Within PBE0-D3(BJ)//ωB97X-D3(BJ), the gas-phase dissociative electron attachment e⁻ + YEtCl2 → YEtCl + Cl⁻ (remark: not checked against measurements) is found to have a thermochemical threshold E$_{th}$(0 K) of 1.92 eV.
Within PBE0-D3(BJ)//ωB97X-D3(BJ), the gas-phase dissociative ionization e⁻ + SnMe3(CH2Ph) → SnMe3 + CH2Ph⁺ + 2 e⁻ (remark: not checked against measurements) is found to have a thermochemical threshold E$_{th}$(0 K) of 9.70 eV.
the gas-phase dissociative electron attachment e⁻ + ZnMe(Me-amd) → ZnMe + Me-amd⁻ (Me-amd: N,N'-dimethylacetamidinato) was studied in B2GP-PLYP-D3(BJ)//ωB97X-D3(BJ) (remark: not checked against measurements), where its thermochemical threshold E$_{th}$(0 K) equals 2.00 eV.
Within PBE0-D3(BJ)//ωB97X-D3(BJ), the gas-phase dissociative ionization e⁻ + Se(SiH3)Cl → SeCl + SiH3⁺ + 2 e⁻ (remark: not checked against measurements) is found to have a thermochemical threshold E$_{th}$(0 K) of 11.15 eV.
the electron-induced dipolar dissociation of gaseous MnO$_{2}$Cl into Cl⁻ and MnO$_{2}$⁺ was studied in B2GP-PLYP-D3(BJ)//ωB97X-D3(BJ) (remark: not checked against measurements; the double hybrid and the other functionals disagree; a ground state's spin is unsure; spin-contaminated; an electronic state is unsure), where its thermochemical threshold E$_{th}$(0 K) equals 11.88 eV.
the gas-phase dissociative ionization e⁻ + BCl2(NEt2) → BCl2 + NEt2⁺ (rearranged) + 2 e⁻ was studied in ωB97M-V//ωB97X-D3(BJ) (remark: not checked against measurements), where its thermochemical threshold E$_{th}$(0 K) equals 10.51 eV.
Within r2SCAN-D4//ωB97X-D3(BJ), the gas-phase dissociative ionization e⁻ + AlMe(iPr) → AlMe⁺ + iPr + 2 e⁻ (remark: not checked against measurements) is found to have a thermochemical threshold E$_{th}$(0 K) of 9.04 eV.
the gas-phase dissociative electron attachment e⁻ + Bi(SiH3)3 → Bi(SiH3)2⁻ + SiH3 was studied in ωB97M-V//ωB97X-D3(BJ) (remark: not checked against measurements), where its thermochemical threshold E$_{th}$(0 K) equals 0.41 eV.
the gas-phase ion-pair formation e⁻ + AlMe2(CH2tBu) → AlMe2⁻ + CH2tBu⁺ (rearranged) + e⁻ was studied in PBE0-D3(BJ)//ωB97X-D3(BJ) (remark: not checked against measurements), where its thermochemical threshold E$_{th}$(0 K) equals 8.85 eV.
Within ωB97M-V//ωB97X-D3(BJ), the gas-phase ion-pair formation e⁻ + ScCl2(NHMe) → ScCl2⁻ + NHMe⁺ (rearranged) + e⁻ (remark: not checked against measurements) is found to have a thermochemical threshold E$_{th}$(0 K) of 8.42 eV.
electron-impact dissociative attachment of V(O)H$_{3}$ gas forming V(O)H$_{2}$ and H⁻ was studied in ωB97M-V//ωB97X-D3(BJ) (remark: not checked against measurements), where its thermochemical threshold E$_{th}$(0 K) equals 1.26 eV.
Within ωB97M-V//ωB97X-D3(BJ), electron ionization of gaseous W(CO)$_{2}$(PH$_{3}$) with neutral loss of W(CO)(PH$_{3}$) to leave CO⁺ and 2 free electrons (remark: not checked against measurements) is found to have a thermochemical threshold E$_{th}$(0 K) of 16.74 eV.
the reaction Rh(SiH$_{3}$)(g) + e⁻ → Rh⁺(g) + SiH$_{3}$⁻(g) + e⁻ was studied in ωB97M-V//ωB97X-D3(BJ) (remark: not checked against measurements; an atom's spin-orbit lowering may be too small), where its thermochemical threshold E$_{th}$(0 K) equals 8.58 eV.
Within CCSD(T)//ωB97X-D3(BJ), F atom elimination from C$_{3}$F$_{6}$ upon gas-phase electron capture to leave the CF$_{3}$CCF$_{2}$⁻ anion (parent molecule: hexafluoropropene) (remark: not checked against measurements) is found to have a thermochemical threshold E$_{th}$(0 K) of 2.08 eV.
Within B2GP-PLYP-D3(BJ)//ωB97X-D3(BJ), the gas-phase dissociative ionization e⁻ + AlMe(NMe2)2 → Al(NMe2)2 + CH3⁺ + 2 e⁻ (remark: not checked against measurements) is found to have a thermochemical threshold E$_{th}$(0 K) of 13.31 eV.
Within ωB97M-V//ωB97X-D3(BJ), the gas-phase DEA channel CoCl(OH) + e⁻ → CoCl⁻ + OH (remark: not checked against measurements) is found to have a thermochemical threshold E$_{th}$(0 K) of 2.68 eV.